Calculated properties

formula	space group	case	functional	remark	result
CSi8Sn	Cm	neutral V_Si (site 1 of 8), 30-atom host supercell	DFT-r2SCAN	-	electronic DOS in a window of about ±0.4 eV centered on the Fermi energy 0.284 states/eV per atom
Pt2Y3Zn9	C2/m	neutral V_Zn (9-fold site), supercell size: 28 atoms, reference: pure elements	DFT-PBEsol	doubtful: it relaxed to a cell whose proportions differ from the given one's by over 8%	ΔE_f 1.17 eV
GaTi3Zn2	P4/mmm	(110) surface, slab thickness = 7.9 Å	DFT (LDA)	-	electronic DOS in a window of about ±0.2 eV centered on the Fermi energy 1.238 states/eV per atom
Pd2P	Fm-3m	(311) surface, 8.5 Å film	DFT-r2SCAN	-	work function 4.78 eV
Ga2Mg	P6_3/mmc	(0001) surface, slab thickness = 3.4 Å	optB86b-vdW	-	work function 4.30 eV
C2MnO6	R-3	isolated sheet, N = 2 layers	rVV10	-	net magnetic moment μ 0.33 μB per atom
B20 RuSi	-	Rh_Ru, 1 in every 16 substituted	DFT-PBEsol	-	substitution energy -0.11 eV
Co3PtCu3	R3m	(11-20) surface, 5.1 Å film	vdW-DF2	-	work function 4.94 eV